Computed values

We ran PBEsol on orthorhombic WCoCu in Imm2 and found that its average DOS within approximately ±0.2 eV of the Fermi level is 0.627 states/eV per atom, its Fermi velocity averaged over the Fermi surface is 3.830 10⁵ m/s, its G_Hill is 100.5 GPa, its Hill-averaged Young's modulus is 267.8 GPa, its Poisson's ratio ν_H in the Hill approximation is 0.332 and its longitudinal sound speed in the polycrystalline material is 5.375 km s⁻¹.
We ran r2SCAN on orthorhombic TaSi in Cmcm and found that its average DOS within approximately ±0.2 eV of the Fermi level is 0.469 states/eV per atom.
When tetragonal VZn2Ga in P4/mmm is calculated with SCAN, the average DOS within approximately ±0.2 eV of the Fermi level is 0.289 states/eV per atom and the Fermi velocity averaged over the Fermi surface is 5.050 10⁵ m/s.
We ran r2SCAN on tetragonal ScRhAu2 in P4/mmm and found that its average DOS within approximately ±0.2 eV of the Fermi level is 0.162 states/eV per atom, its intraband plasma frequency ω_p (isotropic average) is 3.018 eV, its ħω_p,ab is 3.195 eV, its ω_p ∥ c is 2.629 eV, its directionally averaged resistivity–mean free path product is 34.42 10⁻¹⁶ Ω m² and its ρ_0λ within the basal plane is 29.27 10⁻¹⁶ Ω m².
When Ta3Se2 in I4/mmm is calculated with LDA, the average DOS within approximately ±0.2 eV of the Fermi level is 0.483 states/eV per atom.
When tetragonal Nb3HfCN3 in P4mm is calculated with r2SCAN, the average DOS within approximately ±0.2 eV of the Fermi level is 0.417 states/eV per atom.
When IrPtCu6 in P4/mmm is calculated with AM05, the average DOS within approximately ±0.2 eV of the Fermi level is 0.675 states/eV per atom.
We ran PBEsol on rhombohedral Hf2V3Pt in R-3m (+1.5% uniaxial deformation along [0001]) and found that its average DOS within approximately ±0.2 eV of the Fermi level is 0.787 states/eV per atom, its E_strained − E_unstrained is 2.448 meV atom⁻¹ and its tension-positive uniaxial stress is 3.467 GPa.
We ran LDA on rhombohedral ZnVN2 in R-3m and found that its average DOS within approximately ±0.2 eV of the Fermi level is 0.585 states/eV per atom and its Fermi velocity averaged over the Fermi surface is 2.893 10⁵ m/s.
When tetragonal Sr2CuZnO4 in P4/mmm (ε_biax = +2% in the (001) plane) is calculated with LDA, the average DOS within approximately ±0.2 eV of the Fermi level is 0.094 states/eV per atom.
When Hf3Pb in Cmcm is calculated with optB86b-vdW, the average DOS within approximately ±0.2 eV of the Fermi level is 0.786 states/eV per atom.
We ran LDA on Ti3C in Immm and found that its average DOS within approximately ±0.2 eV of the Fermi level is 0.974 states/eV per atom and its Fermi velocity averaged over the Fermi surface is 2.167 10⁵ m/s.
When famatinite Cu3SbS4 in I-42m (-2% uniaxial deformation along [100]) is calculated with r2SCAN, the average DOS within approximately ±0.2 eV of the Fermi level is 0.142 states/eV per atom, the E_strained − E_unstrained is 1.222 meV atom⁻¹ and the tension-positive uniaxial stress is -1.018 GPa.
We ran PBEsol+SOC on rutile tantalum dioxide in P42/mnm and found that its average DOS within approximately ±0.2 eV of the Fermi level is 0.419 states/eV per atom.
We ran HSE06 on orthorhombic Ca2MoCuN2 in Pmmm and found that its average DOS within approximately ±0.2 eV of the Fermi level is 0.281 states/eV per atom, its spin polarization around the Fermi energy is -33.28 % and its max. atomic spin moment m_s is 1.497 Bohr magnetons.
We ran r2SCAN on AgNi3Al4 in Cmmm and found that its average DOS within approximately ±0.2 eV of the Fermi level is 0.314 states/eV per atom.
When C49 hafnium digermanide (+1% uniaxial deformation along [001]) is calculated with r2SCAN, the average DOS within approximately ±0.2 eV of the Fermi level is 0.258 states/eV per atom, the E_strained − E_unstrained is 1.031 meV atom⁻¹ and the tension-positive uniaxial stress is 1.880 GPa.
We ran LDA (VWN) on C49 HfSi2 in Cmcm (+1.5% biaxial strain in the (010) plane, other dimensions held) and found that its average DOS within approximately ±0.2 eV of the Fermi level is 0.274 states/eV per atom.
When orthorhombic PtAgCuAl3 in Pmm2 is calculated with r2SCAN+SOC, the average DOS within approximately ±0.2 eV of the Fermi level is 0.373 states/eV per atom.
When tetragonal Rh2NiSb in I4/mmm is calculated with TASK, the average DOS within approximately ±0.2 eV of the Fermi level is 0.957 states/eV per atom, the Fermi velocity averaged over the Fermi surface is 2.979 10⁵ m/s, the spin polarization around the Fermi energy is -64.78 % and the max. atomic spin moment m_s is 0.664 Bohr magnetons.
We ran LDA (VWN) on cubic IrRhCuSi in F-43m and found that its average DOS within approximately ±0.2 eV of the Fermi level is 0.349 states/eV per atom and its Fermi velocity averaged over the Fermi surface is 6.154 10⁵ m/s.
When tetragonal PtPdNi2Si2 in P4mm is calculated with optB88-vdW, the average DOS within approximately ±0.2 eV of the Fermi level is 0.164 states/eV per atom.
We ran HSE06 on tetragonal RhCu2Al in I4/mmm and found that its average DOS within approximately ±0.2 eV of the Fermi level is 0.346 states/eV per atom and its Fermi velocity averaged over the Fermi surface is 8.102 10⁵ m/s.
When tetragonal FeAlGe in P4/nmm (under +6.75% shear between [110] and [001]) is calculated with MS-PBEl, the average DOS within approximately ±0.2 eV of the Fermi level is 0.515 states/eV per atom, the E_strained − E_unstrained is 10.04 meV atom⁻¹ and the shearing stress is 4.501 GPa.
We ran SCAN on L12 Pt3Ga and found that its average DOS within approximately ±0.2 eV of the Fermi level is 0.471 states/eV per atom and its Fermi velocity averaged over the Fermi surface is 4.085 10⁵ m/s.
We ran r2SCAN on Sc3Ir2Cu in P4/mmm (remark: doubtful) and found that its average DOS within approximately ±0.2 eV of the Fermi level is 0.433 states/eV per atom.
We ran rVV10 on triclinic CuO2F6 in P-1 (external pressure of 1 GPa) and found that its average DOS within approximately ±0.2 eV of the Fermi level is 0.384 states/eV per atom, its spin polarization around the Fermi energy is 63.33 % and its max. atomic spin moment m_s is 0.215 Bohr magnetons.
We ran HSE06 on rhombohedral Sr5Al in R32 (remark: doubtful: the average over energy may be far from the value at the Fermi level itself, and can even change the other way) and found that its average DOS within approximately ±0.2 eV of the Fermi level is 1.005 states/eV per atom.
When trigonal TiTaGaC in P-3m1 (lattice parameters set to HfTaGaC values) is calculated with PBEsol, the average DOS within approximately ±0.2 eV of the Fermi level is 0.332 states/eV per atom.
We ran PBEsol on Hg2Cu3S5 in R3m and found that its average DOS within approximately ±0.2 eV of the Fermi level is 0.633 states/eV per atom.
When hexagonal ZrNbAl in P63/mmc is calculated with WC, the average DOS within approximately ±0.2 eV of the Fermi level is 0.453 states/eV per atom.
When monoclinic Au4CuIn in C2/m (lattice parameters set to Au4AgIn values) is calculated with r2SCAN, the average DOS within approximately ±0.2 eV of the Fermi level is 0.306 states/eV per atom, the intraband plasma frequency ω_p (isotropic average) is 7.979 eV and the directionally averaged resistivity–mean free path product is 9.600 10⁻¹⁶ Ω m².